Simulation summary

HgAsP in R3m by r2SCAN+rVV10 shifted to the HSE06 gap => refractive index at 589 nm (across c) 4.71, refractive index at 589 nm (along c) 4.51
SmDyCF2 in P3m1 by r2SCAN shifted to the HSE06 gap => refractive index at 589 nm (across c) 3.38, refractive index at 589 nm (along c) 2.71
monoclinic As2 Ba1 S4 in P21/c, #14 by r2SCAN+rVV10 shifted to the HSE06 gap => refractive index at 589 nm (at 28° from c) 2.89, refractive index at 589 nm (along b) 2.92, refractive index at 589 nm (at 16° from a) 3.05
monoclinic As2 Ca1 K3 O8 in C2/m, #12 by r2SCAN shifted to the HSE06 gap => refractive index at 589 nm (along b) 1.63, refractive index at 589 nm (at 15° from c) 1.66, refractive index at 589 nm (at 22° from a) 2.07
triclinic F2 Mn3 O4 in P1, #1 by r2SCAN+U shifted to the HSE06 gap => refractive index at 589 nm (at 37° from c) 2.62, refractive index at 589 nm (at 22° from a) 2.64, refractive index at 589 nm (at 48° from b) 2.85
Rb2ScSi4O10F in I4/m by r2SCAN shifted to the HSE06 gap => refractive index at 589 nm (across c) 1.58, refractive index at 589 nm (along c) 1.56
orthorhombic Be1 O4 Rb1 V1 in Pna21, #33 by r2SCAN shifted to the HSE06 gap => refractive index at 589 nm (along a) 1.86, refractive index at 589 nm (along b) 1.85, refractive index at 589 nm (along c) 1.85
SrAgBeF5 in Cmcm by r2SCAN shifted to the HSE06 gap => refractive index at 589 nm (along a) 1.47, refractive index at 589 nm (along b) 1.47, refractive index at 589 nm (along c) 1.48
BiCuSe2 in Pnma by r2SCAN shifted to the HSE06 gap+SOC => refractive index at 589 nm (along a) 4.02, refractive index at 589 nm (along b) 4.05, refractive index at 589 nm (along c) 4.06
triclinic C10H22Cl6Ga2Se2 in P-1, #2 by r2SCAN+rVV10 shifted to the HSE06 gap => refractive index at 589 nm (at 19° from a) 1.71, refractive index at 589 nm (at 39° from b) 1.76, refractive index at 589 nm (at 15° from c) 1.79
triclinic C12H15ClN4O3 in P-1, #2 by r2SCAN+rVV10 shifted to the HSE06 gap => refractive index at 589 nm (at 7° from a) 1.57, refractive index at 589 nm (at 28° from b) 1.94, refractive index at 589 nm (at 23° from c) 2.69
rhombohedral B2 H8 Na1 Tl1 in R-3m, #166 by r2SCAN shifted to the HSE06 gap => refractive index at 589 nm (across c) 1.80, refractive index at 589 nm (along c) 1.81
Sc2Se3 in R-3m by r2SCAN+rVV10 shifted to the HSE06 gap => refractive index at 589 nm (across c) 3.20, refractive index at 589 nm (along c) 2.86
orthorhombic Ba1 Co4 Lu1 O7 in Pna21, #33 by r2SCAN+U shifted to the HSE06 gap => refractive index at 589 nm (along a) 2.33, refractive index at 589 nm (along b) 2.17, refractive index at 589 nm (along c) 2.27
hexagonal Mo2 S1 Se3 in P-6m2, #187 by r2SCAN+rVV10 shifted to the HSE06 gap => refractive index at 589 nm (across c) 4.92, refractive index at 589 nm (along c) 3.46
monoclinic Cu4 Ge1 S4 in P21/c, #14 by r2SCAN shifted to the HSE06 gap => refractive index at 589 nm (at 30° from c) 3.16, refractive index at 589 nm (along b) 3.28, refractive index at 589 nm (at 40° from a) 3.29